Computed values

1. half-Heusler ScPtSb (F-43m): r2SCAN, without spin-orbit coupling, averaged at 300 K, over all directions avg. m_h* 0.35 m₀